{"compound": "amorphous InGaZnO4 generated with a cooling rate of 3 K/ps", "system": "In atom (neighbours O at 2.10, 2.11, 2.16, 2.19 and 2.25 Å; nearest metal Zn at 3.18 Å; 3.46 Å from the defect) at an O vacancy (charge +1; the missing O was bonded to 3 Ga; nearest metals Ga at 1.9 Å, Ga at 1.9 Å, Ga at 2.2 Å, Ga at 2.9 Å and Zn at 3.4 Å)", "method": "HSE06 on r2SCAN geometries", "remark": "a learned potential made the glass; this form is never the stable one in HSE06", "local s spin magnetization inside the PAW sphere [electrons]": -0.001, "p-electron spin moment of the atom within its PAW sphere [electrons]": -0.001, "d contribution to the atomic spin moment inside the PAW sphere [electrons]": 0.000}